Q: What does HSE06 on r²SCAN geometries give for an O atom (bonded to 2 In, 1 Ga and 1 Zn; 3.40 Å from the defect) at an O vacancy (charge +2; the missing O was bonded to 2 Ga and 1 Zn; nearest metals Ga at 2.3 Å, Zn at 2.6 Å, Ga at 3.0 Å, Ga at 3.4 Å and Zn at 3.4 Å) in amorphous form of InGaZnO4 (remark: such values missed their lab check; a learned potential made the glass)?
A: The ¹⁷O quadrupole coupling constant (C_Q) is -3.64 MHz.

Task: estimate the HSE06 at r²SCAN's lattice result for the Co_i-C_Si associate in diamond cubic Si in Fd-3m, #227 (charge 0, C2v symmetry, local vibrational mode: the 2nd highest of 3 found about its light atoms) (remark: further local modes may be missing).
Answer: vibrational wavenumber in the harmonic approximation using a cell with 64 sites and a single k point 617 cm⁻¹

Task: estimate the RPBE//rev-vdW-DF2 result for the reaction Ti(N(CH3)2)(NH)* → Ti(N(CH3)2)* + NH* on N/Ti-terminated TiN(100) (remark: this method puts whole depositions too far uphill).
Answer: ΔE_rxn (species adsorbed separately) 2.23 eV

Task: estimate the r²SCAN+rVV10 result for the reaction AlCl3(g) → AlCl2* + Cl* (dissociative adsorption) at two neighbouring atoms of a step's edge (bare C and bare C) on otherwise hydrogen-covered (0001) face of 4H-SiC with bilayer steps (2.62 nm² surface cell) (remark: the saddle covers only a later part of the step).
Answer: R(Al-C) in the transition-state geometry, new bond 2.01 angstrom, R(Cl-C) in the transition-state geometry, new bond 1.84 angstrom, transition-state interatomic distance of the Al–Cl bond broken in the reaction 2.96 angstrom and lower bound on the imaginary mode frequency at the first-order saddle point 51 cm⁻¹

Q: What does transition-state theory on HSE06-D3(BJ)//r²SCAN+rVV10 give for the reaction [C4H11O2Si]* + Mo(CO)6 → [C4H11O2Si]Mo(CO)5* + CO at a full inhibitor layer of butyltrihydroxysilane (bound by Si(nBu)(OH)3 + H* → SiC4H11O2* + H2O; 2.8 per nm²) on amorphous SiO2 with 4.1×10¹⁴ OH/cm² (1.45 nm² supercell, gas pressure 10 Pa) (remark: not checked against measurements; an unconfirmed saddle; one patch of a glass that a learned potential made; the separated products may be too high; the slab has a lower form; with estimated vibrations)?
A: The log10(net TOF / s⁻¹) at 150 °C, without competing reactions is -10.1, the log10(net TOF / s⁻¹) at 250 °C, without competing reactions is -8.2 and the log10(net TOF / s⁻¹) at 350 °C, without competing reactions is -6.9.

Q: What does harmonic transition-state theory on RPBE//rev-vdW-DF2 give for the reaction SiC* → C* + Si* on Ru(10-15)?
A: The log10 k_fwd (s⁻¹) at 200 °C is 11.0, the log10 k_fwd (s⁻¹) at 300 °C is 11.3, the log10 k_fwd (s⁻¹) at 400 °C is 11.5 and the log10 of the reverse rate coefficient in s⁻¹ per surface site at 300 °C, for unit coverages of the reacting species is 2.7.

Q: What does PBEsol give for monoclinic (P21/c) ZrO2 with Gd on 3.12% of the cation sites, Sc on 3.12% of the cation sites and compensating vacancies on 1.56% of the O sites (stress-free, one quasi-random Zr30GdScO63 cell) (remark: not checked against measurements)?
A: The shortest pseudocubic lattice parameter is 5.144 angstrom, the pseudocubic lattice parameter b_pc, with a_pc ≤ b_pc ≤ c_pc is 5.218 angstrom and the largest of the three pseudocubic cell lengths is 5.297 angstrom.

Task: estimate the transition-state theory on HSE06-D3(BJ)//r²SCAN+rVV10 result for the etch step *Al + *OH + HF(g) + HF(g) → *Al-F + HF(g) + H2O(g) (HF turning OH into H2O, with a second HF as the proton's relay) on amorphous Al2O3 with 7.2 OH per nm² (1.11 nm² cell) (remark: not checked against measurements; one patch of a glass that a learned potential made; other bonds change too; the products lie above the transition state; the surface is metastable, as it has a lower form).
Answer: log10(k/s⁻¹) from the adsorbed state at 25 °C 4.9, log10(k/s⁻¹) from the adsorbed state at 250 °C 8.3 and log10(k/s⁻¹) from the adsorbed state at 600 °C 10.1

Task: estimate the r2SCAN result for Mo in Im-3m, #229 (pure shear stress on the (110) plane in the [001] direction).
Answer: volume strain ε_V under 1.4% applied shear strain 0.0 %, volume strain ε_V under 3.5% applied shear strain 0.1 %, volume strain ε_V under 7% applied shear strain 0.2 %, volume strain ε_V under 10.5% applied shear strain 0.5 %, volume strain ε_V under 14% applied shear strain 0.9 % and volume strain ε_V under 17.5% applied shear strain 1.3 %

Task: estimate the LDA on r²SCAN+rVV10 geometries result for a slab model of the orthorhombic Pca21 ZrO2 (010) surface (free-standing, 4 cation layers) (clean slab with relaxed in-plane lattice vectors, areas from the initial (as-cut) cell, polar axis along [001]) (remark: not checked against measurements).
Answer: γ_surf (mean of both faces) 1.90 J m⁻², energy measured from that of the bulk P21/c monoclinic structure 834.4 meV per cation, E_rel of the parent crystal (reference: bulk monoclinic P21/c) 40.1 meV per cation and size of the vacuum-level shift from one face to the other 0.00 eV

Task: estimate the HSE06 result for Sr on Hf's site in monoclinic HfO2 in P21/c (net spin 2 μB at charge +2 and 1 μB at charge +1, in a metastable form at charge +2) (remark: from an extrapolated curve; such barriers missed their lab check, and real ones can be far lower).
Answer: classical e⁻ capture barrier (CCD curve crossing, q_initial = +2) 2.48 eV

Task: estimate the CCSD(T)//ωB97X-D3(BJ) result for the gas-phase DEA reaction FCO + e⁻ → CO + F⁻ (remark: not checked against measurements).
Answer: thermochemical reaction threshold ΔE(0 K) -1.94 eV